First-principles data

EAM (force field) predicts that tetragonal NiPtAu₈ in P4/m has a volume of 16.2 A^3/atom. r²SCAN gives monoclinic Ti₆Al₃C₂N in Cm a lowest optical phonon frequency at Γ (imaginary shown as negative) of 173.3 cm⁻¹. PBEsol predicts that hexagonal SrZnOTe in P6₃mc has a calculated band gap Eg of 1.89 eV. GFN1-xTB (tight binding) predicts that Pt7Ag in Fm-3m has a longitudinal acoustic velocity (polycrystalline average) of 3.259 km/s, a transverse wave speed cT in a polycrystalline solid of 0.376 km/s and a θD^el of 49.56 K. HSE06+BSE predicts that tetragonal AlN in P4₂/mnm (at p = 12 GPa) has a real part of the complex refractive index at 589 nm with excitonic effects of 2.118. Measurements on AlN (P63mc) at ambient pressure find a refractive index of 2.1 (infrared). PBEsol gives defect stannite ZnGa₂S₄ a calculated band gap Eg of 1.93 eV. PET-MAD-S 1.6 (machine-learned potential) predicts that tetragonal CaHfP in P4/nmm (remark: without LO-TO splitting) has a highest Γ-point phonon frequency of 275 cm⁻¹. HISS gives tetragonal Zr₂PdAs₃ in P4̄m2 a DOS near EF (about ±0.4 eV) of 0.285 states/eV per atom. HSEsol predicts that rhombohedral CuGePS in R3m has a lowest optical phonon frequency at Γ (imaginary shown as negative) of 76.70 cm⁻¹. LDA+U predicts that Zn3In2Se6 in R3 has an effective mass of electrons of 0.10 mₑ. LC-ωPBE predicts that ZrTi2Ni3Si3 in P3m1 has a calculated band gap Eg of 4.95 eV. HSE06 gives monoclinic AlPO₄ in P2₁ (+2.4% biaxial strain parallel to (001), zero out-of-plane strain) a calculated band gap Eg of 7.21 eV. In experiments on unstrained AlPO4 (phase not stated), the optical gap is 8.1 eV. r²SCAN predicts that YTiN2 in R-3m has a lowest optical phonon frequency at Γ (imaginary shown as negative) of 168.8 cm⁻¹. HSE06 gives monoclinic Tl₂HSeBr in P2₁/m (biaxially strained by +2.4% in the (001) plane) a calculated lowest direct bandgap of 2.244 eV. PBEsol predicts that hexagonal TiCoSi in P6̄2m (remark: without LO-TO splitting) has a highest Γ-point phonon frequency of 451 cm⁻¹. PBEsol gives orthorhombic Al₄PAs₂Sb in Pmm2 (remark: doubtful) a mean electronic dielectric constant ε∞ of 9.990, an average κL at 300 K of 27.94 W/m·K, an average κL at 300 K (isotopically pure) of 28.20 W/m·K and an orientationally averaged refractive index in the long-wavelength limit of 3.161.